| Compound | Space group | Case | Functional | Result |
|---|---|---|---|---|
| pyrite-type OsSe2(001) slab | - | t_film = 5.9 Å | GGA-PBEsol | nearest-neighbor distance averaged over all atoms 2.395 Å; vertical distance between the film's topmost and bottommost nuclei 4.411 Å; smallest interatomic separation 2.384 Å |
| xenotime-type LuPO4(110) slab | - | t_film = 4.8 Å | GGA-PBEsol | nearest-neighbor distance averaged over all atoms 1.662 Å; vertical distance between the film's topmost and bottommost nuclei 4.251 Å; smallest interatomic separation 1.534 Å |
| α-cristobalite SiO2 | P43212 | (001) surface, 8.6 Å film | DFT-LDA | nearest-neighbor distance averaged over all atoms 1.586 Å; vertical distance between the film's topmost and bottommost nuclei 7.393 Å; smallest interatomic separation 1.520 Å |
| NiMoSi | - | (110) film, around 10 Å in thickness, indices relative to the ordered structure's axes, outermost Mo exchanged for Cr | GGA-PBE | nearest-neighbor distance averaged over all atoms 2.354 Å; out-of-plane distance between the outermost atoms 8.088 Å; nearest-neighbour distance from a substitution site to the rest of the slab 2.455 Å |
| PbSe | - | (110) film, about 15 Å thick, with Ge for the outermost Pb | DFT-LDA | nearest-neighbor distance averaged over all atoms 2.855 Å; out-of-plane distance between the outermost atoms 12.65 Å; nearest-neighbour distance from a substitution site to the rest of the slab 2.657 Å |
| CdSnTe2(11-20) slab | R-3m, no. 166 | t_film = 8.6 Å | DFT-LDA | nearest-neighbor distance averaged over all atoms 2.835 Å; vertical distance between the film's topmost and bottommost nuclei 7.031 Å; smallest interatomic separation 2.804 Å |
| monoclinic ZrO2 | P21/c | (010) surface, 10.4 Å film | DFT-LDA | nearest-neighbor distance averaged over all atoms 2.021 Å; vertical distance between the film's topmost and bottommost nuclei 9.385 Å; smallest interatomic separation 1.907 Å |
| InGaSeTe | R3m | sheet, 3 layers | PBE+D3(BJ) | nearest-neighbor distance averaged over all atoms 2.635 Å; out-of-plane distance between the outermost atoms 21.94 Å; average interlayer distance d 8.355 Å |
| CuPt-ordered GaInAs2(11-20) slab | R3m, no. 160 | t_film = 6.2 Å | r2SCAN meta-GGA | nearest-neighbor distance averaged over all atoms 2.489 Å; vertical distance between the film's topmost and bottommost nuclei 4.811 Å; smallest interatomic separation 2.424 Å |
| Ta2PdSe6 | C2/m | sheet, 1 layer | rev-vdW-DF2 | nearest-neighbor distance averaged over all atoms 2.540 Å; out-of-plane distance between the outermost atoms 3.933 Å; a-axis lattice constant 3.377 Å; unit-cell parameter b 18.95 Å |
| Zn2SeS(100) slab | Pmn2_1, no. 31 | t_film = 3.9 Å | GGA-PBEsol | nearest-neighbor distance averaged over all atoms 2.274 Å; vertical distance between the film's topmost and bottommost nuclei 2.471 Å; smallest interatomic separation 2.238 Å |
| AlCo(11-20) slab | R-3m, no. 166 | t_film = 5.4 Å | GGA-PBEsol | nearest-neighbor distance averaged over all atoms 2.395 Å; vertical distance between the film's topmost and bottommost nuclei 4.232 Å; smallest interatomic separation 2.328 Å |
| NbSSe | P3m1, no. 156 | sheet, layer count 2 | PBE+D3(BJ) | nearest-neighbor distance averaged over all atoms 2.513 Å; out-of-plane distance between the outermost atoms 9.179 Å; average interlayer distance d 5.935 Å |
| TiGeSi(001) slab | C2/c, no. 15 | t_film = 10.9 Å | GGA-PBE | nearest-neighbor distance averaged over all atoms 2.573 Å; vertical distance between the film's topmost and bottommost nuclei 9.159 Å; smallest interatomic separation 2.488 Å |
| Ru3NbTa2(110) slab | P4/mmm, no. 123 | t_film = 4.3 Å | GGA-PBEsol | nearest-neighbor distance averaged over all atoms 2.575 Å; vertical distance between the film's topmost and bottommost nuclei 2.176 Å; smallest interatomic separation 2.545 Å |
| AsSbSTe2(010) slab | C2/m, no. 12 | t_film = 6.1 Å | GGA-PBE | nearest-neighbor distance averaged over all atoms 2.563 Å; vertical distance between the film's topmost and bottommost nuclei 4.330 Å; smallest interatomic separation 2.135 Å |